{"compound": "corundum (Al₂O₃)", "system": "Cl at the O position adjacent to Zr at the Al position, global-minimum configuration found for each charge state", "method": "HSE06 hybrid DFT", "remark": "the spin is unsure; the supercell may bias an open shell's anisotropy; not checked against measurements", "slope of the defect formation energy versus biaxial strain in the (001) plane (tensile positive) for charge state 0 [meV/%]": -659, "rate of change of the formation energy with uniaxial-stress tensile strain along [100], q = 0, lowest value over orientations [meV/%]": -249, "dE_f/dε for uniaxial stress ∥ [100] (ε > 0 in tension, q = 0, max. over orientations) [meV/%]": -209}
{"compound": "monoclinic HfO2", "space_group": "P21/c", "system": "Ca on Hf's site next to W on Hf's site, in its lowest form at each charge", "method": "HSE06 hybrid DFT", "remark": "the supercell may bias an open shell's anisotropy; not checked against measurements", "biaxial strain coefficient of the formation energy ((001) plane, tensile strain positive) in charge state -1, Fermi energy at the valence-band maximum [meV/%]": -82, "slope of defect formation energy vs. tensile strain, uniaxial stress along [100], charge -1, Fermi level at the valence band edge [meV/%]": -61}